1. ZrSi in No. 194, biaxial ε$_{∥}$ = -0.8%, (0001) plane: GGA-PBE (remark: doubtful: the k-mesh, or the interpolation on it, may be too coarse) density of states within about 0.2 eV of the Fermi level 0.381 states/eV per atom, mean Fermi velocity 3.977 10⁵ m/s
2. ThCu2Sn2 in P4/nmm, +1% biaxial strain in the (001) plane: r2SCAN+SOC (remark: doubtful) density of states within about 0.2 eV of the Fermi level 0.297 states/eV per atom
3. HfTa$_{3}$C$_{2}$N$_{2}$ in No. 156: DFT-LDA density of states within about 0.2 eV of the Fermi level 0.453 states/eV per atom
4. CSi5 in P3m1: DFT-LDA density of states within about 0.2 eV of the Fermi level 0.131 states/eV per atom
5. TaGeSi in No. 43, +1% [100] uniaxial strain: r²SCAN density of states within about 0.2 eV of the Fermi level 0.260 states/eV per atom, energy relative to the unstrained cell 1.558 meV/atom, uniaxial stress, positive in tension 3.306 GPa
6. VSiC2 in P3m1: AM05 density of states within about 0.2 eV of the Fermi level 0.241 states/eV per atom
7. BaSrRu$_{2}$O$_{6}$ in No. 123: r2SCAN+rVV10 density of states within about 0.2 eV of the Fermi level 0.248 states/eV per atom, spin polarisation near the Fermi level -61.43 %
8. GeNiSi in F-43m: RPBE density of states within about 0.2 eV of the Fermi level 0.353 states/eV per atom, mean Fermi velocity 7.493 10⁵ m/s
9. MoReSe$_{4}$ in No. 160: DFT-LDA density of states within about 0.2 eV of the Fermi level 0.675 states/eV per atom
10. PdNi$_{3}$GeSi$_{3}$ in No. 6: PW91 density of states within about 0.2 eV of the Fermi level 0.276 states/eV per atom
11. La2AlRuO6 in P4/mmm, on the lattice of La2TiRuO6: DFT-LDA density of states within about 0.2 eV of the Fermi level 0.373 states/eV per atom
12. HfSn$_{2}$ in No. 180: r2SCAN+SOC density of states within about 0.2 eV of the Fermi level 0.388 states/eV per atom
13. HfTa$_{2}$C$_{3}$ in No. 164, biaxially strained by -3.6% in the (0001) plane, cell otherwise fixed: GGA-PBE density of states within about 0.2 eV of the Fermi level 0.272 states/eV per atom, energy relative to the unstrained cell 75.32 meV/atom, mean in-plane stress, positive in tension -30.20 GPa
14. marcasite-type NiSb$_{2}$, biaxial ε$_{∥}$ = -2.4%, (001) plane: GGA-PBEsol density of states within about 0.2 eV of the Fermi level 0.404 states/eV per atom
15. NiW$_{3}$ in No. 225, fixed TaW$_{3}$ cell: GGA-PBE density of states within about 0.2 eV of the Fermi level 1.140 states/eV per atom, mean Fermi velocity 1.944 10⁵ m/s, largest spin moment on one atom 0.001 μB
16. Hf$_{3}$TiC$_{4}$ in No. 65: r²SCAN density of states within about 0.2 eV of the Fermi level 0.122 states/eV per atom
17. D022 TaAl3 in I4/mmm: DFT-LDA density of states within about 0.2 eV of the Fermi level 0.148 states/eV per atom, mean Fermi velocity 3.432 10⁵ m/s
18. Hf$_{2}$CN in No. 123, biaxial ε$_{∥}$ = +2%, (100) plane: WC density of states within about 0.2 eV of the Fermi level 0.235 states/eV per atom, mean Fermi velocity 8.639 10⁵ m/s
19. A15 V$_{3}$Si in No. 223, fixed V$_{3}$Ge cell: WC (remark: doubtful: the average over energy may be far from the value at the Fermi level itself, and can even change the other way) density of states within about 0.2 eV of the Fermi level 1.575 states/eV per atom
20. TiSnS4 in P2/m, on the lattice of HfSnS4: rVV10 density of states within about 0.2 eV of the Fermi level 0.201 states/eV per atom
21. Ti$_{4}$C$_{3}$N in No. 166: GGA-PBEsol density of states within about 0.2 eV of the Fermi level 0.207 states/eV per atom
22. NbZrN$_{2}$ in No. 156, +0.75% shear, axes [0001] and [1$\bar{1}$00]: r2SCAN+rVV10 density of states within about 0.2 eV of the Fermi level 0.655 states/eV per atom, mean Fermi velocity 3.045 10⁵ m/s
23. TiVS4 in P-3m1, on the lattice of TiSnS4: GGA-PBE (remark: doubtful) density of states within about 0.2 eV of the Fermi level 0.391 states/eV per atom, spin polarisation near the Fermi level 81.82 %
24. Fe$_{2}$CoCu in No. 10, biaxially strained by +3.6% in the (001) plane, cell otherwise fixed: LDA (VWN) density of states within about 0.2 eV of the Fermi level 1.034 states/eV per atom, mean Fermi velocity 2.619 10⁵ m/s, spin polarisation near the Fermi level -61.83 %, largest spin moment on one atom 2.611 μB